DFT results

[HSE06 hybrid DFT] diamond cubic elemental silicon (#227), Cu_Si defect, charge -2, spin 1/2, about Cs symmetry, nucleus: Si with 4 Si at 2.34 to 2.36 Å, 5.81 Å from the atom with the most spin (remark: the isotropic part lacks core polarization): smallest-magnitude principal value of the ²⁹Si hyperfine tensor = -10.3 MHz, median-magnitude eigenvalue of A(²⁹Si) = -10.4 MHz, largest-magnitude principal component of A(²⁹Si) = -17.4 MHz
[HSE06 hybrid DFT] 3C-carborundum, O_C-V_Si complex, 3C polytype, charge -1, spin 1/2, about Cs symmetry, nucleus: Si with 4 C at 1.83 to 1.91 Å, 1.83 Å from the atom with the most spin (remark: the isotropic part lacks core polarization): smallest-magnitude principal value of the ²⁹Si hyperfine tensor = 29.2 MHz, median-magnitude eigenvalue of A(²⁹Si) = 29.4 MHz, largest-magnitude principal component of A(²⁹Si) = 31.1 MHz